Simulation summary

- zincblende gallium phosphide, Pt replacing Ga (Pt(Ga)), charge -2, spin 1/2, about Cs symmetry, nucleus: P with 4 Ga at 2.35 to 2.38 Å, 5.88 Å from the atom with the most spin: HSE (remark: the isotropic part lacks core polarization) ³¹P Fermi contact hyperfine constant 38.3 MHz, ³¹P anisotropic hyperfine coupling constant b (A∥ = a + 2b) 4.22 MHz